Computed values

crystal; symmetry; functional; compression modulus [GPa]
cubic Nb3Sb4Te3; Im-3m; r²SCAN+rVV10; 100
orthorhombic AcInO3; Pnma; DFT (r2SCAN); 151